DFT results

According to DFT (LDA), C substituting for N in δ′-Ti2N [I41/amd] (1 in 10) (remark: doubtful: it includes the strain energy of another functional's geometry) has an energy of substitution of 2.93 eV. According to DFT-PBE, Al substituting for Hg in ordered Cd₀.₅Hg₀.₅Te [R3m] (substituted fraction x = 1/7) (remark: doubtful) has an energy of substitution of -0.32 eV. At the DFT-r2SCAN level, Mn substituting for Ga (site 3 of 5) in In3Ga5N8 [P3m1] (1 in 15) (remark: doubtful: two programs disagree under PBEsol) shows an energy of substitution of 1.09 eV. According to MACE-MPA-0 (machine-learned potential), P substituting for S in ordered CdS₀.₅Se₀.₅ [P-4m2] ((001)-oriented, in-plane biaxial strain of +3%, 1 of 8 sites doped) has an energy of substitution of 1.38 eV.